Calculated properties

At the r2SCAN+rVV10 level, SnWSSe<sub>3</sub> [P3m1] shows a formation enthalpy of -0.34 eV/atom.
At the r2SCAN+D3(BJ) level, SrZn [Cmcm] shows a theoretical E<sub>g</sub> of 0.00 eV.